Simulation summary

BaRu2Ge2 in Fddd
functional: r2SCAN meta-GGA
ε1 at 633 nm: 9.3
ε2 at 633 nm: 16

NbPdAl in I4mm
functional: r2SCAN meta-GGA
ε1 at 633 nm: 2.9
ε2 at 633 nm: 24

Pd6GaGe in P4/mmm
functional: r2SCAN meta-GGA
ε1 at 633 nm: -1.9
ε2 at 633 nm: 41

CaY5Ag6 in Cmmm
functional: r2SCAN meta-GGA
ε1 at 633 nm: -4.0
ε2 at 633 nm: 4.7

Ca2Pd3Sn2 in R3m
functional: r2SCAN meta-GGA
ε1 at 633 nm: 0.51
ε2 at 633 nm: 8.2

Y3Zn2Ga7 in Cmmm
functional: r2SCAN meta-GGA
ε1 at 633 nm: -0.86
ε2 at 633 nm: 26

BaAg in Pm-3m
functional: r2SCAN meta-GGA
ε1 at 633 nm: 3.8
ε2 at 633 nm: 4.5

NbVMo4 in P4/mmm
functional: r2SCAN meta-GGA
ε1 at 633 nm: 0.78
ε2 at 633 nm: 27